According to DFT (r2SCAN), orthorhombic Ag<sub>3</sub>GeS<sub>4</sub> [No. 31] (-1% uniaxial strain along [001]) has an atomic volume of 22.2 Å3/atom.
At the WC level, tetragonal Ba<sub>2</sub>AlBiO<sub>6</sub> [No. 139] (on the lattice of Sr2AlBiO6) shows a calculated VBM–CBM gap of 0.23 eV.
At the DFT-PBEsol level, CsZn2I5 [C2] shows a bulk elastic modulus of 8 GPa.
At the PET-OMAD-S (machine-learned potential) level, monoclinic Ca<sub>3</sub>Cd<sub>4</sub>In<sub>2</sub> [No. 12] (remark: without LO-TO splitting) shows a highest-frequency Γ mode without LO–TO splitting of 184 cm-1.
According to MS1, monoclinic CrTa<sub>4</sub>NbB<sub>6</sub> [No. 10] (remark: doubtful: it includes the strain energy of another functional's geometry) has an enthalpy of formation of -0.39 eV per atom.
According to DFT-PBEsol, tetragonal Li<sub>8</sub>Cu [No. 139] (+2% biaxial strain in the (100) plane, other dimensions held) has a near-Fermi-level density of states (DOS, window half-width ≈ 0.2 eV) of 0.474 states/eV per atom, a total energy per atom referenced to zero strain of 1.139 meV per atom and an average in-plane stress (tensile positive) of 0.810 GPa.
According to r2SCAN+D3(BJ), rhombohedral vanadium ditelluride (VTe<sub>2</sub>) [No. 160] (at 1 GPa) has a net magnetization of 0.34 Bohr magnetons per atom.
At the hybrid DFT (HSE06) level, trigonal Ag<sub>2</sub>CrO<sub>2</sub> [No. 164] (spins parallel) shows a net magnetization of 0.54 Bohr magnetons per atom.
According to HSE06+BSE, tetragonal Y<sub>2</sub>S<sub>2</sub>Te [No. 139] has a median optical transition energy E<sub>med</sub> of 3.923 eV.
At the r2SCAN-L level, rhombohedral Hf<sub>2</sub>Mn<sub>3</sub>Ga [No. 166] (at 10 GPa) shows a near-Fermi-level density of states (DOS, window half-width ≈ 0.2 eV) of 0.854 states/eV per atom.
According to HISS, tetragonal Ta<sub>5</sub>W<sub>4</sub>Ni [No. 123] has a calculated VBM–CBM gap of 0.00 eV.
According to DFT-PBEsol, KTaO2 [R3m] has an atomic volume of 12.5 Å3/atom.